First-principles data

- Sc5In3N8 in Cmm2: PBE (remark: doubtful: it includes the strain energy of another functional's geometry) heat of formation -1.1 eV/atom
- Pd4S in P-421c, No. 114, (100)-oriented surface, film thickness 7.7 Å: PBEsol density of states within about 0.2 eV of the Fermi energy 0.649 states/eV per atom